First-principles data

Compound; System; Theory; Remark; Result
antiparallel bilayer of CdI2-type CaCl2 on InSe in AbbA CbA stacking; stacking sequence read from the bottom up, capital letters denote anions, lattice-matched by strain; optB86b-vdW; not checked against measurements; "valence band edge referenced to the upper vacuum level -5.981 eV; CBM vs. vacuum (top surface) -4.449 eV"
one-layer-thick CuInP2S6 sheet with a CuInP2S6-type crystal structure; εxx = εyy = +2%, relaxed from a polar configuration, dipole along +z; GGA-PBEsol; not checked against measurements; "valence band edge referenced to the upper vacuum level -5.908 eV; CBM vs. vacuum (top surface) -4.367 eV"
monolayer SnSe in the SnS structure; under +4% biaxial strain, relaxed from a polar initial structure; r²SCAN; not checked against measurements; "valence band edge referenced to the upper vacuum level -5.138 eV; CBM vs. vacuum (top surface) -3.355 eV"
5-layer WS2 with AbA BaB AcA BaB AbA stacking; atomic planes listed from the bottom, A/B/C for anions and a/b/c for cations; LDA; not checked against measurements; "valence band edge referenced to the upper vacuum level -5.247 eV; CBM vs. vacuum (top surface) -4.309 eV"
3-layer stack of InSe in AbbA BccB AbbA stacking; atomic planes listed from the bottom, A/B/C for anions and a/b/c for cations; rev-vdW-DF2; not checked against measurements; "valence band edge referenced to the upper vacuum level -5.698 eV; CBM vs. vacuum (top surface) -4.984 eV"
a stack of MoSe2, WSe2 and WSe2 (bottom to top) in AbA BaB AcA stacking; sites lettered from the bottom, anions in capitals, strained to a common lattice; rev-vdW-DF2; not checked against measurements; "valence band edge referenced to the upper vacuum level -5.191 eV; CBM vs. vacuum (top surface) -4.142 eV"
an antiparallel bilayer of BN in Ab Ba stacking; sites lettered from the bottom, anions in capitals; rev-vdW-DF2; not checked against measurements; "valence band edge referenced to the upper vacuum level -6.016 eV; CBM vs. vacuum (top surface) -1.576 eV"
rhombohedral-stacked WSe2 bilayer in the AbA BcB configuration; with +1% biaxial strain applied, stacking notation starts at the bottom, capitals mark anions; rev-vdW-DF2; not checked against measurements; "valence band edge referenced to the upper vacuum level -5.197 eV; CBM vs. vacuum (top surface) -3.919 eV"
vertical stack of 4 MoSe2 monolayers arranged as AbA CaC AbA BaB; atomic planes listed from the bottom, A/B/C for anions and a/b/c for cations; HSE06 on r2SCAN+rVV10 geometries; not checked against measurements; "VBM at Γ relative to the vacuum level above -5.465 eV; wavefunction weight on layer 1 from the bottom at the valence band edge Ev 9 %; wavefunction weight on layer 2 from the bottom at the valence band edge Ev 36 %; wavefunction weight on layer 3 from the bottom at the valence band edge Ev 44 %; wavefunction weight on layer 4 from the bottom at the valence band edge Ev 12 %; conduction band edge at a fraction 0.56 of the path from Γ to K with respect to the vacuum level above the slab -3.917 eV"
monolayer SnTe in the SnS structure; under +2% biaxial strain, relaxed from a polar initial structure; r²SCAN; not checked against measurements; "valence band edge referenced to the upper vacuum level -4.573 eV; CBM vs. vacuum (top surface) -3.395 eV"
single-layer In2S3 with an α-In2Se3-type structure; biaxial strain ε = +4%, relaxation started from a polar configuration, tetrahedrally coordinated metal below and octahedrally coordinated metal above; LDA; not checked against measurements; "valence band edge referenced to the upper vacuum level -7.250 eV; CBM vs. vacuum (top surface) -6.372 eV"
AcBbA BcCaB-stacked α-In2Se3 bilayer with the fourfold-coordinated sides facing inward; with -4% biaxial strain applied, stacking notation starts at the bottom, capitals mark anions; HSE06 on r2SCAN+rVV10 geometries; "not checked against measurements; a layer's own planes slip at some shifts, so it may keep its form only by symmetry"; "VBM with respect to the top-side vacuum level (at 0.12 of the way from Γ to M) -6.631 eV; wavefunction weight on layer 1 from the bottom at the valence band edge Ev 0.00 %; wavefunction weight on layer 2 from the bottom at the valence band edge Ev 100 %; Γ-point CB edge position vs. top vacuum level -5.351 eV; layer 1 contribution to the CBM (layers counted from the bottom) 50 %; layer 2 contribution to the CBM (layers counted from the bottom) 50 %"
parallel bilayer of GaSe-type AlTe on InSe in AbbA BccB stacking; stacking sequence read from the bottom up, capital letters denote anions, lattice-matched by strain; rev-vdW-DF2 with spin-orbit coupling; not checked against measurements; "VBM relative to the vacuum level above (at 0.19 of the way from Γ to K) -5.329 eV; wavefunction weight on layer 1 from the bottom at the valence band edge Ev 27 %; wavefunction weight on layer 2 from the bottom at the valence band edge Ev 73 %; Γ-point CB edge position vs. top vacuum level -4.408 eV; layer 1 contribution to the CBM (layers counted from the bottom) 82 %; layer 2 contribution to the CBM (layers counted from the bottom) 18 %"
an antiparallel bilayer of WS2 on MoS2 in AbA BaB stacking; sites lettered from the bottom, anions in capitals, strained to a common lattice; LDA; not checked against measurements; "valence band edge referenced to the upper vacuum level -5.558 eV; CBM vs. vacuum (top surface) -4.341 eV"
bilayer of α-In2Se3-type Ga2Se3 (fourfold side up) on α-In2Se3-type Ga2Se3 (fourfold side down) in AbBcA BcAaB stacking; atomic planes listed from the bottom, A/B/C for anions and a/b/c for cations; HSE06 on r2SCAN+rVV10 geometries; not checked against measurements; "VBM with respect to the top-side vacuum level (at 0.32 of the way from Γ to M) -5.270 eV; wavefunction weight on layer 1 from the bottom at the valence band edge Ev 50 %; wavefunction weight on layer 2 from the bottom at the valence band edge Ev 50 %; Γ-point CB edge position vs. top vacuum level -3.561 eV; layer 1 contribution to the CBM (layers counted from the bottom) 50 %; layer 2 contribution to the CBM (layers counted from the bottom) 50 %"
5-layer stack of MoS2 in AbA CaC AbA BaB AbA stacking; atomic planes listed from the bottom, A/B/C for anions and a/b/c for cations; optB86b-vdW; not checked against measurements; "valence band edge referenced to the upper vacuum level -5.526 eV; CBM vs. vacuum (top surface) -4.548 eV"
an antiparallel bilayer of SnSe2 in AbC AcB stacking; under a vertical pressure of 1 GPa, sites lettered from the bottom, anions in capitals; rev-vdW-DF2; not checked against measurements; "valence band edge referenced to the upper vacuum level -6.064 eV; CBM vs. vacuum (top surface) -5.525 eV"
H-WSTe/MoSe2 van der Waals bilayer with AbA CbC stacking (Janus monolayer on top, ordered Te-W-S upward); stacking sequence read from the bottom up, capital letters denote anions, lattice-matched by strain; HSE06 on r2SCAN+rVV10 geometries; not checked against measurements; "VBM at Γ relative to the vacuum level above -6.172 eV; wavefunction weight on layer 1 from the bottom at the valence band edge Ev 2 %; wavefunction weight on layer 2 from the bottom at the valence band edge Ev 98 %; CBM energy at the K point referenced to the top-surface vacuum level -5.319 eV; layer 1 contribution to the CBM (layers counted from the bottom) 100 %; layer 2 contribution to the CBM (layers counted from the bottom) 0.00 %"
8-layer stack of H-MoTe2 in AbA BcB CaC AbA BcB CaC AbA BcB stacking; atomic planes listed from the bottom, A/B/C for anions and a/b/c for cations; HSE06 on r2SCAN+rVV10 geometries; not checked against measurements; "valence band maximum at the K point with respect to the top-surface vacuum level -5.209 eV; wavefunction weight on layer 1 from the bottom at the valence band edge Ev 0.00 %; wavefunction weight on layer 2 from the bottom at the valence band edge Ev 0.00 %; wavefunction weight on layer 3 from the bottom at the valence band edge Ev 0.00 %; wavefunction weight on layer 4 from the bottom at the valence band edge Ev 0.00 %; wavefunction weight on layer 5 from the bottom at the valence band edge Ev 0.00 %"
vertical heterostructure of one HfS2 monolayer on one polar α-In2Se3-type Ga2S3 monolayer; cells: 1×1 on 1×1, polar layer: strained to match, dipole toward HfS2, fourfold side at the interface; r2SCAN+rVV10; not checked against measurements; "VBM with respect to the top-side vacuum level (at 0.31 of the way from Γ to M) -5.682 eV; wavefunction weight on layer 1 from the bottom at the valence band edge Ev 100 %; wavefunction weight on layer 2 from the bottom at the valence band edge Ev 0.00 %; CB edge position (M point) vs. top vacuum level -5.129 eV; layer 1 contribution to the CBM (layers counted from the bottom) 1 %; layer 2 contribution to the CBM (layers counted from the bottom) 99 %"
an antiparallel bilayer of GaS in AbbA BaaB stacking; sites lettered from the bottom, anions in capitals; optB86b-vdW; not checked against measurements; "valence band edge referenced to the upper vacuum level -6.128 eV; CBM vs. vacuum (top surface) -4.020 eV"
vertical heterostructure of one SnSe2 monolayer on one polar α-In2Se3-type Ga2Se3 monolayer; 1x1 on 1x1, misfit strain in the polar layer, its P away from SnSe2, 6-coordinate side at the interface; r2SCAN+rVV10; not checked against measurements; "VBM with respect to the top-side vacuum level (at 0.29 of the way from Γ to M) -6.335 eV; wavefunction weight on layer 1 from the bottom at the valence band edge Ev 11 %; wavefunction weight on layer 2 from the bottom at the valence band edge Ev 89 %; CB edge position (M point) vs. top vacuum level -5.222 eV; layer 1 contribution to the CBM (layers counted from the bottom) 10 %; layer 2 contribution to the CBM (layers counted from the bottom) 90 %"
monolayer GeSe in the SnS structure; ε_armchair = -2%, zigzag axis fixed, relaxed from a polar configuration; GGA-PBEsol; not checked against measurements; "valence band edge referenced to the upper vacuum level -4.202 eV; CBM vs. vacuum (top surface) -3.426 eV"
an antiparallel bilayer of PtS2 in AbC AcB stacking; under a vertical pressure of 2 GPa, sites lettered from the bottom, anions in capitals; optB86b-vdW; not checked against measurements; "valence band edge referenced to the upper vacuum level -5.790 eV; CBM vs. vacuum (top surface) -4.850 eV"